First-principles data

* LuAlO3 [P63/mmc]: hybrid DFT (HSE06) calculated band-gap energy 5.3 eV
* RaB2O4 [R-3c]: hybrid DFT (HSE06) calculated band-gap energy 5.8 eV
* NdRu2P2 [I4/mmm]: DFT (r2SCAN) (remark: 4f levels left out) calculated band-gap energy 0.0 eV
* LiTi2TaN4 [Pmma]: DFT (r2SCAN) calculated band-gap energy 0.0 eV
* LiCuGaAlS4 [I-4]: DFT (r2SCAN) calculated band-gap energy 2.5 eV
* RbBa2Sr2Ca2H5S4 [I4/mmm]: DFT (r2SCAN) calculated band-gap energy 2.8 eV
* La3SiPI2 [P21/m]: hybrid DFT (HSE06) calculated band-gap energy 0.1 eV
* Zn(NH2)2 [I-43m]: DFT (r2SCAN) calculated band-gap energy 2.3 eV